{"formula": "Nb11Cr", "sg": "Cmmm, #65", "xc": "PET-OMat-S (machine-learned potential)", "Voigt–Reuss–Hill shear modulus [GPa]": 14.60, "E_VRH [GPa]": 42.60, "polycrystalline Poisson's ratio ν (Hill average)": 0.459, "aggregate compressional wave velocity VP [km s⁻¹]": 4.797, "isotropic aggregate VS [km s⁻¹]": 1.321, "θD from the mean sound velocity [K]": 172.0}
{"formula": "Fe2Rh5Pd", "sg": "I4/mmm", "xc": "BEEF-vdW", "E_form [eV per atom]": -0.03}
{"formula": "MgSnF6", "sg": "R-3, #148", "xc": "HSE06", "compression modulus [GPa]": 17}
{"formula": "ZrP2O6F2", "sg": "P-3m1, #164", "xc": "r2SCAN+D3(BJ)", "calculated Eg^dir [eV]": 4.810}
{"formula": "Y2InGa2N5", "sg": "I4mm, #107", "case": "using the Sc2InGa2N5 cell parameters", "xc": "r²SCAN", "median of the optical transition energies [eV]": 6.303}
{"formula": "LaPdPb2", "sg": "Cmcm", "case": "on the lattice of LaPdSn2", "xc": "HSE06", "remark": "doubtful: the k-mesh, or the interpolation on it, may be too coarse", "density of states within about 0.2 eV of the Fermi energy [states/eV per atom]": 0.375}
{"formula": "Na2AgPS4", "sg": "I-4, #82", "xc": "PET-MAD-S 1.6 (machine-learned potential)", "elastic constant C44 [GPa]": 12.04, "polycrystalline Poisson's ratio ν (Hill average)": 0.357, "aggregate compressional wave velocity VP [km s⁻¹]": 4.077, "isotropic aggregate VS [km s⁻¹]": 1.920, "θD from the mean sound velocity [K]": 229.3}
{"formula": "NbMn2Fe", "sg": "P4/mmm, #123", "xc": "SevenNet-0 (machine-learned potential)", "elastic constant C44 [GPa]": 52.20, "polycrystalline Poisson's ratio ν (Hill average)": 0.376, "aggregate compressional wave velocity VP [km s⁻¹]": 5.781, "isotropic aggregate VS [km s⁻¹]": 2.573, "θD from the mean sound velocity [K]": 371.4}